Crystal & Symmetry & System & Method & Remark & Result \\
\hline
dinickel silicide & Pnma & F$_{i}$ diffusion, top of the minimum-energy path for diffusion along [010], 1 Si and 2 Ni in the coordination shell of F & r2SCAN & - & energy ħω of the lower of the two F modes transverse to the diffusion path (frozen lattice) 37 meV; upper local-mode energy ħω_⊥ of fluorine transverse to the path (frozen host) 67 meV \\
silicon(IV) oxide & P3$_{1}$21 & α-quartz phase, under hydrostatic tensile stress & r2SCAN & the structure may change to another form before the highest stress; past the peak, where the crystal may have given way & σ$_{hyd}$ (tensile, mean linear strain 19%) 30.0 GPa \\
fluorite-type nickel disilicide & - & F$_{i}$ center, at the energy minimum of the migration path & RPBE & not checked against measurements & principal value of the isotropic elastic dipole tensor, P (positive = expansive) 5.1 eV \\
CH$_{3}$I* → CH$_{3}$* + I* on C49 TiSi$_{2}$(021) (Si-terminated, a < c < b setting) & - & - & rev-vdW-DF2 & this method missed its lab check & activation energy (E$_{a}$) relative to the adsorbed reactant state 0.55 eV; E$_{a}$,app (from the gas-phase reactant) 0.00 eV \\
gaseous SbMe & - & name: methylantimony & binary-encounter-Bethe (BEB) theory on Hartree-Fock orbitals with an ωB97M-V threshold & not checked against measurements & σ$_{ion}$ (total, electron impact, 50 eV) 8.44 Å²; σ$_{ion}$ (total, electron impact, 70 eV) 8.27 Å²; σ$_{ion}$ (total, electron impact, 100 eV) 7.55 Å²; σ$_{ion}$ (total, electron impact, 200 eV) 5.49 Å²; σ$_{ion}$ (total, electron impact, 500 eV) 3.02 Å²; σ$_{ion}$ (total, electron impact, 1000 eV) 1.78 Å² \\
AlMe2Cl adsorbed on bare Ge(100), with buckled dimers (p(2×2)) & - & coverage 0.78 per nm², reacted: split into AlCH3Cl (on Ge) and CH3 (on Ge), 1 Al-C bond opened & HSE06-D3//r2SCAN+rVV10 & the same calculation in r2SCAN+rVV10 missed its lab check; counts from the monomer, though the vapour can be largely dimers; other products may be lower & E$_{ads}$ for reactive adsorption from the gas phase (negative if exothermic) -2.03 eV \\
amorphous Ta$_{2}$O$_{5}$ with 4.7 OH/nm² & - & reaction C6H6N* + H2 → aniline + H* at a full inhibitor layer of aniline (bound by aniline + OH* → C6H6N* + H2O; 3.9 per nm²), 1.27 nm² supercell, gas pressure 10 Pa & transition-state theory on r2SCAN+rVV10 & this method missed its lab check on layers' densities and losses; one patch of a glass that a learned potential made; the slab has a lower form & k$_{B}$ T² d ln k/dT for the reaction from the adsorbed state at 250 °C 1.22 eV; lg(A/s⁻¹) for the forward reaction of the adsorbed reactant, T = 250 °C 11.5; log10[k(250 °C)/s⁻¹] for the adsorbed precursor state reacting -0.3; log10 of the back-reaction rate constant in s⁻¹ at 250 °C 10.1; Arrhenius activation energy for product desorption into the gas phase at 250 °C 0.65 eV; base-10 logarithm of the Arrhenius A factor for release of the gaseous product from the surface, in s⁻¹, at 250 °C 18.2 \\
H_i in a-In-Zn-O (In:Zn = 1:2) & - & 156-atom supercell, sample 5, E$_{F}$ at the CBM, referenced to ½H$_{2}$ & HSE06 (relaxed in HSE06) & a learned potential made the glass; not checked against measurements; the trap may ionise in a larger cell; includes a lasting rearrangement of the glass & formation energy E$_{f}$ at the most favorable site for OH with two neighboring trapped electrons at charge -1 0.29 eV \\
CH$_{2}$C* → CHC* + H* on Mo(321) & - & - & harmonic transition-state theory on RPBE//rev-vdW-DF2 & - & decadic logarithm of the forward rate coefficient in s⁻¹ at 200 °C 9.1; decadic logarithm of the forward rate coefficient in s⁻¹ at 300 °C 9.9; decadic logarithm of the forward rate coefficient in s⁻¹ at 400 °C 10.4; base-10 logarithm of the per-site reverse rate constant in s⁻¹ at 300 °C and unit coverages 2.3 \\
h-boron nitride & P6$_{3}$/mmc & Cr$_{i}$ center & r2SCAN+rVV10 with HSE06 band edges & a lower state may be missing; less sure for a partly filled d or f shell; an unsure finite-size correction; the host's gap may be too narrow & double donor level (2+/+) above E$_{v}$ 1.43 eV; double donor level (2+/+) below E$_{c}$ 4.08 eV \\
wurtzite AlN with Li on 8.33% of the cation sites and P on 8.33% of the cation sites & - & stress-free, one quasi-random Al40Li4P4N48 cell & r2SCAN+rVV10 & this method missed its lab check & kt² 5.2 % \\
cubic diamond (carbon) & - & F$_{C}$ center, uncharged, spin magnetic moment 1 μ$_{B}$ & HSE06 (partly with r2SCAN force constants) + T-matrix and Boltzmann transport & the same calculation in r2SCAN missed its lab check; leaves out scattering by the defect's spin or reorientation; from a small supercell, whose images affect the defect strongly & defect concentration for a 10% reduction in lattice thermal conductivity at 300 K 1.6e+18 cm^-3; defect concentration for a 50% reduction in lattice thermal conductivity at 300 K 2.3e+19 cm^-3 \\